ωB97X-D3(BJ) predicts that the reaction of Al(OH)₂F with H₂O to form Al(OH)₃ and HF in the gas phase has a Al-F distance (reacting bond in the first reactant) of 1.65 Å, a Al-F Mayer bond order (reacting bond in the first reactant) of 1.10, a Hirshfeld charge on the Al in the first reactant of 0.76 e, a H-O distance (reacting bond in the second reactant) of 0.96 Å and a H-O Mayer bond order (reacting bond in the second reactant) of 1.00.
ωB97X-D3(BJ) predicts that the pre-reaction complex of the gas-phase ligand exchange HfH₂F₂ + AlH₃ → HfH₃F + AlH₂F (singlet spin state) has a Al-F distance (bond that the reaction forms) of 3.94 Å and a Al-F Mayer bond order (bond that the reaction forms) of 0.00.
ωB97X-D3(BJ) gives the transition state for gas-phase ligand exchange between ReF₆ and AlI₃ to give ReF₅I and AlFI₂ (spin doublet, elementary step 1 of 2) a Al-F distance (bond that the reaction forms) of 1.91 Å and a Al-F Mayer bond order (bond that the reaction forms) of 0.43.
ωB97X-D3(BJ) gives the complex of GaH₃ with AlH₂F formed when GaH₂F and AlH₃ exchange ligands in the gas phase (singlet spin state) a Al-F distance (bond that the reaction forms) of 1.66 Å and a Al-F Mayer bond order (bond that the reaction forms) of 1.08.